{"compound": "In1 Sc3 Zn2 (110) surface", "space_group": "#123", "system": "11.7 Å film", "method": "r²SCAN", "near-Fermi-level density of states (DOS, window half-width ≈ 0.2 eV) [states/eV per atom]": 0.870}
{"compound": "Zr3RuRh2", "space_group": "P-3m1", "system": "(10-10) surface, 11.9 Å film", "method": "HSE06", "remark": "doubtful: it includes the strain energy of another functional's geometry", "surface energy [J/m^2]": 1.74}
{"compound": "Ag5 Cu3 Pd1", "space_group": "#44", "method": "r²SCAN", "ΔEf [eV/atom]": 0.04}
{"compound": "ordered TaWS3.5Se0.5", "space_group": "#8", "method": "r²SCAN+D3(BJ)", "a [Å]": 15.50, "lattice parameter b [Å]": 3.259, "c lattice constant [Å]": 11.30, "density ρ [g/cm^3]": 7.541, "mean NN distance [Å]": 2.432, "angle between the a and c axes of the conventional cell [deg]": 127.2}
{"compound": "Bi2 Ca2 S1 Sr2", "space_group": "#139", "method": "r²SCAN+SOC", "conduction-band effective mass [m_0]": 0.25}
{"compound": "Ba4 F4 Na4 S1 Se3", "space_group": "#107", "method": "vdW-DF2", "remark": "doubtful: it includes the strain energy of another functional's geometry", "alloy formation enthalpy from the P4/nmm parent compounds BaNaSeF and BaNaSF [meV per atom]": 2.451}
{"compound": "Al2 As5 Sc4 Se1", "space_group": "#1", "method": "SOGGA", "ΔEf [eV/atom]": -0.98}
{"compound": "RbKPt2O4", "space_group": "Amm2", "system": "(010) surface, 7.1 Å film", "method": "r²SCAN", "mean NN distance [Å]": 2.148, "separation of the film's two opposite outermost atomic planes [Å]": 4.562, "min. internuclear distance [Å]": 1.958}
{"compound": "Mn1 Ta1 (110) surface", "space_group": "#221", "system": "12.8 Å film", "method": "r²SCAN+rVV10", "electron work function [eV]": 4.86}
{"compound": "Al1 C3 Nb4", "space_group": "#194", "system": "Li_Al defect, 12.5% Li", "method": "BEEF-vdW", "near-Fermi-level density of states (DOS, window half-width ≈ 0.4 eV) [states/eV per atom]": 0.276}
{"compound": "chromium selenide bromide", "space_group": "#59", "system": "freestanding sheet, 2 layers", "method": "HSE06", "E_vac − E_VBM [eV]": 6.66}
{"compound": "Al3 Mo2 V2 (0001) surface", "space_group": "#166", "system": "12.3 Å film", "method": "PBEsol+SOC", "electron work function [eV]": 4.37}
{"compound": "As1 Ca2 H1 (001) surface", "space_group": "#129", "system": "8.1 Å film", "method": "r²SCAN+rVV10", "E_vac − E_VBM [eV]": 3.18}
{"compound": "NaCl-type neptunium arsenide (001) surface", "system": "14.3 Å film", "method": "LDA", "remark": "doubtful: it includes the strain energy of another functional's geometry", "surface energy [J/m^2]": 1.20}
{"compound": "C3 Mo2 Zr2", "space_group": "#2", "system": "Cl_C defect (next to 3 Mo and 3 Zr), 1 in 15", "method": "r²SCAN", "a [Å]": 3.233, "lattice parameter b [Å]": 5.542, "c lattice constant [Å]": 5.762, "average distance from the impurity site to the 6 nearest atoms [Å]": 2.437, "atomic volume change ΔΩ/Ω0 [%]": 2.086}
{"compound": "Cu2MoCl6", "space_group": "R3", "system": "sheet, 1 layer", "method": "r²SCAN", "net spin moment [μB per atom]": 0.22}